Computed values

We ran r²SCAN on In3AlN3P in P3m1 and found that its lattice parameter along the a axis is 3.559 angstrom and its c is 11.95 angstrom.